compound	symmetry	system	functional	remark	result
reaction Ru(acac)2(CO)2(g) + 11/6 SiH3Cl(g) → RuSi(s) + 1/6 SiHCl3(g) + 2 CH3CHO(g) + 4/3 CH3CCH(g) + 2/3 SiCl2(g) + 4 CO(g) + 3 H2(g)	-	acac: acetylacetonate	ωB97M-V with measured sublimation enthalpies and rev-vdW-DF2's formation energy of the solid	this method missed its lab check	ΔH(298 K) of reaction 5.23 eV
a-InZnO (In:Zn = 2:1)	-	O atom (bonded to 3 In and 1 Zn; 3.95 Å from the defect) at an O vacancy (charge 0; the missing O was bonded to 3 In; nearest metals In at 1.6 Å, In at 2.0 Å, In at 2.1 Å, Zn at 3.6 Å and Zn at 3.6 Å)	DFT-r2SCAN	such values missed their lab check; a learned potential made the glass	¹⁷O quadrupolar coupling constant C_Q 5.35 MHz; EFG tensor asymmetry 0.20
corundum (alumina)	-	Re substitutional on Al, overall spin moment 0 μB when the defect charge is +4, 1 μB when it is +3	DFT-r2SCAN	an unsure charge correction	mass-weighted lattice relaxation ΔQ between the +4 and +3 charge states 1.11 amu^½ Å; largest shift in atomic position between the relaxed +4 and +3 charge states 0.10 angstrom
amorphous In2O3	-	O atom (bonded to 4 In at 2.14 to 2.29 Å) (the higher in coupling of 2 such), defect-free, quenched sample 5	r2SCAN with semicore states	such values missed their lab check; a learned potential made the glass	¹⁷O quadrupolar coupling constant C_Q 2.07 MHz
clean GaN(10-10)	-	S atom (in F3S; bonded to 3 F, and to N of the surface) of reacted SF6 (split into F3S (on N), F (on N) and 2 × F (on Ga)), surface coverage 1.01 nm⁻²	r2SCAN ΔSCF on r2SCAN+rVV10 geometries	its lab check passed, but had no case like this; other products may be lower; less sure, as electrons probably drifted into a level that the hole pulls down	S 2p3/2 binding energy (referenced to the vacuum level of the adsorbate-free surface, calibrated to one measured line) 173.06 eV
initially bare Ag(111), after adsorbing 13.9 H per nm²	-	0.86 nm² cell	r2SCAN+rVV10	-	number of back bonds broken in the simulation cell 0
gallium aluminum nitride GaAl7N8	Cm, monoclinic	Ca substitutional on Ga, alloy with ordered site occupancies, growth conditions best suited to forming the defect, μ_Ca − μ_Ca(elemental) = -1.25 eV, μ_Ga − μ_Ga(elemental) = -0.27 eV	r2SCAN with HSE06 band edges	not converged with the cell's size; not checked against measurements	defect formation energy of the -1 charge state for E_F at the valence band edge 4.98 eV; formation energy ΔE_f with the Fermi level at the center of the bandgap 2.36 eV
intermetallic Al3Hf	I4/mmm, tetragonal	free-standing [100] NW (diameter 0.47 nm), D022, 4 atoms per period, Al3Hf, competing spin solution with moments as large as 0.27 μB adding up to 0.4 μB	RPBE on rescaled r2SCAN geometries	functionals differ widely on its moments	ΔE per 4-atom cell with respect to the non-spin-polarized state -0.024 eV